Computed values

* SnSe:Na (N_Na = 10^19.6 cm⁻³, T_growth = 700 °C, anion share = 1): our DFT code (r²SCAN) (remark: in holes, at the solubility limit) log10 of the maximum achievable doping in cm⁻³ 20.68
* WS2, doped with 10^20.1 cm⁻³ Nb, grown at 1100 °C with anion share 0.8: VASP (PBEsol with hybrid band edges) (remark: in holes, at the solubility limit) log10 of the maximum achievable doping in cm⁻³ 20.50
* crystal of germanium grown at 700 °C with gallium impurities at a density of 10^19.92 cm⁻³: VASP (PBEsol with hybrid band edges) (remark: in holes, at the solubility limit) log10 of the maximum achievable doping in cm⁻³ 20.49
* MoSe2:As (N_As = 10^15.8 cm⁻³, T_growth = 1100 °C, anion share = 0.7): VASP (PBEsol with hybrid band edges) (remark: in holes, at the solubility limit) log10 of the maximum achievable doping in cm⁻³ 17.46
* 4H-SiC, doped with 10^19.5 cm⁻³ Al, grown at 1200 °C with anion share 1: our DFT code (r²SCAN) (remark: in holes, at the solubility limit) log10 of the maximum achievable doping in cm⁻³ 18.59
* crystal of silicon grown at 575 °C with gallium impurities at a density of 10^19.55 cm⁻³: our DFT code (r²SCAN) (remark: in holes, at the solubility limit) log10 of the maximum achievable doping in cm⁻³ 19.31
* ZnTe, doped with 10^15.87 cm⁻³ Li, grown at 1000 °C with anion share 0.95: VASP (PBEsol) (remark: in holes, at the solubility limit) log10 of the maximum achievable doping in cm⁻³ 20.43
* beryllium-doped GaAs with a dopant concentration of 10^20.7 cm⁻³, annealed at 550 °C after growth at 1000 °C, an anion share of 0.65 and a hydrogen partial pressure of 10^−1 bar: HSE (33% exact exchange) defect energies in mass action (remark: in holes, at the solubility limit) log10 of the maximum achievable doping in cm⁻³ 20.15
* c-BN with 10^19.2 cm⁻³ of Be incorporated during growth (825 °C, anion share 1, 10^−3.5 bar hydrogen) and a subsequent anneal at 575 °C: VASP (PBEsol) (remark: hydrogen from H2 or its compound with the anion, whichever gives it the lower chemical potential; in holes, at the solubility limit) log10 of the maximum achievable doping in cm⁻³ 17.12
* lithium-doped SnO with a dopant concentration of 10^20.1 cm⁻³, annealed at 275 °C after growth at 400 °C, an anion share of 1 and a hydrogen partial pressure of 10^−2.5 bar: VASP (PBEsol with hybrid band edges) (remark: hydrogen from H2 or its compound with the anion, whichever gives it the lower chemical potential; in holes, at the solubility limit) log10 of the maximum achievable doping in cm⁻³ 18.41
* zinc-doped GaAs with a dopant concentration of 10^20.44 cm⁻³, annealed at 550 °C after growth at 1000 °C, an anion share of 0.69 and a hydrogen partial pressure of 10^−1 bar: our DFT code (r²SCAN) (remark: in holes, at the solubility limit) log10 of the maximum achievable doping in cm⁻³ 20.83
* MoTe2 with 15% MoSe2, doped with 10^19.4 cm⁻³ Nb, grown at 675 °C with anion share 0.1: VASP (PBEsol) (remark: in holes, at the solubility limit) log10 of the maximum achievable doping in cm⁻³ 21.02
* GaAs:Zn (N_Zn = 10^20.7 cm⁻³, T_growth = 1000 °C, anion share = 0.48): our DFT code (r²SCAN) (remark: in holes, at the solubility limit) log10 of the maximum achievable doping in cm⁻³ 20.74
* niobium-doped WSe2 with a dopant concentration of 10^17.1 cm⁻³, annealed at 425 °C after growth at 1000 °C, an anion share of 0.3 and a hydrogen partial pressure of 10^−3.5 bar: our DFT code (r²SCAN) (remark: in holes, at the solubility limit) log10 of the maximum achievable doping in cm⁻³ 21.02
* Ge, doped with 10^20.44 cm⁻³ Ga and 10^20 cm⁻³ Sn, grown at 900 °C: HSE (25% exact exchange in Si, 33% in Ge) defect energies with mass action (remark: in holes, at the solubility limit) log10 of the maximum achievable doping in cm⁻³ 20.72
* BP:Be (N_Be = 10^17 cm⁻³, T_growth = 900 °C, anion share = 0.5): VASP (PBEsol with hybrid band edges) (remark: in holes, at the solubility limit) log10 of the maximum achievable doping in cm⁻³ 18.05
* calcium-doped CuScO2 with a dopant concentration of 10^20.05 cm⁻³, annealed at 875 °C after growth at 1100 °C, an anion share of 0.68, a copper share of 1 and a hydrogen partial pressure of 10^0 bar: HSE06 defect energies in mass-action equilibrium (remark: hydrogen from H2 or its compound with the anion, whichever gives it the lower chemical potential; in holes, at the solubility limit) log10 of the maximum achievable doping in cm⁻³ 19.20
* GaSb:Zn (N_Zn = 10^19 cm⁻³, T_growth = 700 °C, anion share = 1): VASP (PBEsol with hybrid band edges) (remark: in holes, at the solubility limit) log10 of the maximum achievable doping in cm⁻³ 20.49
* CdTe with dopant densities of 10^19.5 cm⁻³ for Cu and 10^19 cm⁻³ for S after growth at 800 °C with anion share 1: our DFT code (r²SCAN) (remark: in holes, at the solubility limit) log10 of the maximum achievable doping in cm⁻³ 20.22
* ZnTe:Sb (N_Sb = 10^17.75 cm⁻³, T_growth = 1000 °C, anion share = 0.2): HSE (33% exact exchange) defect energies in mass action (remark: in holes, at the solubility limit) log10 of the maximum achievable doping in cm⁻³ 18.08
* SnS, doped with 10^19.4 cm⁻³ Na, grown at 380 °C with anion share 1 and 10^−4 bar of hydrogen, annealed at 350 °C: VASP (PBEsol) (remark: hydrogen from H2 or its compound with the anion, whichever gives it the lower chemical potential; in holes, at the solubility limit) log10 of the maximum achievable doping in cm⁻³ 20.27
* beryllium-doped BAs with a dopant concentration of 10^18.85 cm⁻³, annealed at 700 °C after growth at 900 °C, an anion share of 0.5 and a hydrogen partial pressure of 10^−1 bar: HSE06 (33% exact exchange in cubic BN) defect energies in mass action (remark: in holes, at the solubility limit) log10 of the maximum achievable doping in cm⁻³ 19.02
* MoSe2:Nb (N_Nb = 10^20.7 cm⁻³, T_growth = 900 °C, anion share = 0.65): VASP (PBEsol with hybrid band edges) (remark: in holes, at the solubility limit) log10 of the maximum achievable doping in cm⁻³ 20.56
* GaAs incorporating 50% GaP and 10^17.45 zinc atoms per cm³, grown at 800 °C with anion share 0.45 under a hydrogen pressure of 10^−1 bar and subsequently heat-treated at 550 °C: VASP (PBEsol with hybrid band edges) (remark: in holes, at the solubility limit) log10 of the maximum achievable doping in cm⁻³ 19.46